Calculations on Hf2NbC2N in I4mm, no. 107 with PBEsol+DMFT yield a maximum dynamically screened moment of a d shell in the paramagnetic state of 0.041 Bohr magnetons, a largest instantaneous d-shell moment m_inst of 1.651 Bohr magnetons and a m*/m_band of 1.036.

Calculations on PdNiP in P-62m, no. 189 with PBEsol+DMFT yield a maximum dynamically screened moment of a d shell in the paramagnetic state of 0.059 Bohr magnetons, a largest instantaneous d-shell moment m_inst of 0.991 Bohr magnetons and a m*/m_band of 1.165.

Calculations on Co2Ni3Ag in P4/mmm, no. 123 ((001) in-plane biaxial strain of +1.5%, no out-of-plane cell relaxation) with PBEsol+DMFT yield a maximum dynamically screened moment of a d shell in the paramagnetic state of 1.390 Bohr magnetons, a largest instantaneous d-shell moment m_inst of 1.788 Bohr magnetons and a m*/m_band of 3.591.

With PBEsol+DMFT, we obtain for Ti2SiO in R3m a maximum dynamically screened moment of a d shell in the paramagnetic state of 0.205 Bohr magnetons, a largest instantaneous d-shell moment m_inst of 1.595 Bohr magnetons and a m*/m_band of 1.227.